With r²SCAN, we obtain for InIr5Ti4 (P4/mmm) a resistivity times mean free path along worst axis of 92.8 ×10⁻¹⁶ Ω m².
Calculations on TiW3P4 (Pm) with r²SCAN yield a resistivity times mean free path along worst axis of 23.7 ×10⁻¹⁶ Ω m².
Calculations on CaFe3Si2 (P6/mmm) with r²SCAN yield a resistivity times mean free path along worst axis of 31.7 ×10⁻¹⁶ Ω m².
With r²SCAN, we obtain for AuLaN (P4/nmm) a resistivity times mean free path along worst axis of 26.3 ×10⁻¹⁶ Ω m².
With r2SCAN+rVV10, we obtain for AgLa6Te5 (C2/m) a resistivity times mean free path along worst axis of 43.8 ×10⁻¹⁶ Ω m².
With r²SCAN, we obtain for MgZrSn (P4/nmm) a resistivity times mean free path along worst axis of 31.2 ×10⁻¹⁶ Ω m².
With r²SCAN, we obtain for SrCu2Al (P63/mmc) a resistivity times mean free path along worst axis of 40.9 ×10⁻¹⁶ Ω m².
Calculations on KNi2S2 (I4/mmm) with r²SCAN yield a resistivity times mean free path along worst axis of 42.5 ×10⁻¹⁶ Ω m² and a spin polarisation of current of -63 %.
With r²SCAN, we obtain for Ba2Zn4Ga3Ge (P-4m2) a resistivity times mean free path along worst axis of 30.8 ×10⁻¹⁶ Ω m².
Calculations on Ge2LaPt (Immm) with r²SCAN yield a resistivity times mean free path along worst axis of 44.3 ×10⁻¹⁶ Ω m².
Calculations on CuMg4Pt5 (P4/mmm) with r²SCAN yield a resistivity times mean free path along worst axis of 13.3 ×10⁻¹⁶ Ω m².
Calculations on Ga2GePtSr (Imm2) with r²SCAN yield a resistivity times mean free path along worst axis of 20.2 ×10⁻¹⁶ Ω m².
Calculations on Ga2InZn3 (C2/m) with r²SCAN yield a resistivity times mean free path along worst axis of 13.6 ×10⁻¹⁶ Ω m².
With r²SCAN, we obtain for Au2Ga2MgSc (P-3m1) a resistivity times mean free path along worst axis of 15.5 ×10⁻¹⁶ Ω m².
Calculations on CuPd3Sc4 (P4/mmm) with r²SCAN yield a resistivity times mean free path along worst axis of 20.5 ×10⁻¹⁶ Ω m².
With r2SCAN+rVV10, we obtain for BaBi2Ga (P4/mmm) a resistivity times mean free path along worst axis of 37.4 ×10⁻¹⁶ Ω m².